DFT results

## Nb3CoAl3Ge2 (P-62m, no. 189)
DFT (r2SCAN) results
color coordinate L*: 80
a*: -1
CIE b*: 7
C* (CIELAB color): 7

## PdAu4Zn3 (I4/mmm, no. 139)
DFT (r2SCAN) results
color coordinate L*: 85
a*: 5
CIE b*: 9
C* (CIELAB color): 10

## SrZn3Ga2 (C2/m, no. 12)
DFT (r2SCAN) results
color coordinate L*: 82
a*: 0.00
CIE b*: -2
C* (CIELAB color): 2

## Sc2Ni2Sn3 (Cmcm, no. 63)
DFT (r2SCAN) results
color coordinate L*: 75
a*: 2
CIE b*: -1
C* (CIELAB color): 2

## YThOsGa (Amm2, no. 38)
DFT (r2SCAN) results
color coordinate L*: 79
a*: -1
CIE b*: 2
C* (CIELAB color): 2

## Zr2Sb (C2/m, no. 12)
DFT (r2SCAN) results
color coordinate L*: 77
a*: -1
CIE b*: 2
C* (CIELAB color): 2

## La3Ir2Pt2Si4 (Immm, no. 71)
DFT (r2SCAN) results
color coordinate L*: 70
a*: 5
CIE b*: 3
C* (CIELAB color): 6

## Ca2MgAu3Ga4 (P-4m2)
DFT (r2SCAN) results
color coordinate L*: 84
a*: -2
CIE b*: 15
C* (CIELAB color): 15

## USb (R-3m, no. 166)
r²SCAN+rVV10 results
color coordinate L*: 67
a*: 2
CIE b*: -1
C* (CIELAB color): 2

## SrY5Te6 (C2/m)
r²SCAN+rVV10 results
color coordinate L*: 46
a*: 23
CIE b*: 9
C* (CIELAB color): 25

## TmRh2Ge2 (I4/mmm, no. 139)
DFT (r2SCAN) results
color coordinate L*: 76
a*: 0.00
CIE b*: 7
C* (CIELAB color): 7

## ScCoB2 (Pnma)
DFT (r2SCAN) results
color coordinate L*: 75
a*: -2
CIE b*: 2
C* (CIELAB color): 3

## Ti2Al4C5 (R-3m, no. 166)
DFT (r2SCAN) results
color coordinate L*: 64
a*: 8
CIE b*: 9
C* (CIELAB color): 12

## Hf6NiAl2 (P-62m, no. 189)
DFT (r2SCAN) results
color coordinate L*: 78
a*: -1
CIE b*: 0.00
C* (CIELAB color): 1

## Hf7Zr3 (Immm, no. 71)
DFT (r2SCAN) results
color coordinate L*: 79
a*: 0.00
CIE b*: 2
C* (CIELAB color): 2

## Ni7Pd (P-6m2, no. 187)
DFT (r2SCAN) results
color coordinate L*: 87
a*: 0.00
CIE b*: 3
C* (CIELAB color): 3

## Ba5Zn4Al (P4/mmm, no. 123)
DFT (r2SCAN) results
color coordinate L*: 83
a*: -4
CIE b*: -3
C* (CIELAB color): 5

## LaBiS (P4/nmm, no. 129)
r²SCAN+rVV10 results
color coordinate L*: 72
a*: -3
CIE b*: 13
C* (CIELAB color): 13

## Zr2Ni4AlSi3 (P-4m2, no. 115)
DFT (r2SCAN) results
color coordinate L*: 72
a*: 3
CIE b*: 0.00
C* (CIELAB color): 3

## CuSc5Se4 (I4/m, no. 87)
DFT (r2SCAN) results
color coordinate L*: 67
a*: 4
CIE b*: 9
C* (CIELAB color): 10

## MgIrPdSn (F-43m, no. 216)
DFT (r2SCAN) results
color coordinate L*: 72
a*: 2
CIE b*: 12
C* (CIELAB color): 12

## Sr4Mg3Zn (P4/mmm, no. 123)
DFT (r2SCAN) results
color coordinate L*: 82
a*: -3
CIE b*: 1
C* (CIELAB color): 3

## SrY4Ag5 (P4/mmm, no. 123)
DFT (r2SCAN) results
color coordinate L*: 69
a*: 12
CIE b*: 4
C* (CIELAB color): 13

## YRhBi2 (I4/mmm, no. 139)
r²SCAN+rVV10 results
color coordinate L*: 78
a*: 1
CIE b*: 1
C* (CIELAB color): 1

## YMg2Sn3 (Cmmm, no. 65)
DFT (r2SCAN) results
color coordinate L*: 83
a*: 4
CIE b*: 0.00
C* (CIELAB color): 4

## Ba2Pd6AgB (R-3m, no. 166)
DFT (r2SCAN) results
color coordinate L*: 78
a*: 1
CIE b*: 3
C* (CIELAB color): 3

## Mg6Ga5 (C2/m, no. 12)
DFT (r2SCAN) results
color coordinate L*: 91
a*: -1
CIE b*: -1
C* (CIELAB color): 1

## La2Zn5Al3 (Ibam, no. 72)
DFT (r2SCAN) results
color coordinate L*: 79
a*: 1
CIE b*: -1
C* (CIELAB color): 1

## Cu2AgAu2 (P4/mbm)
DFT (r2SCAN) results
color coordinate L*: 83
a*: 3
CIE b*: 3
C* (CIELAB color): 4

## Ti2VAl (P4/mmm, no. 123)
DFT (r2SCAN) results
color coordinate L*: 79
a*: 1
CIE b*: -2
C* (CIELAB color): 2

## Gd2Ni7 (R-3m, no. 166)
DFT (r2SCAN) results
color coordinate L*: 82
a*: 0.00
CIE b*: 4
C* (CIELAB color): 4

## ScTiCoNi (F-43m, no. 216)
DFT (r2SCAN) results
color coordinate L*: 74
a*: 3
CIE b*: 4
C* (CIELAB color): 5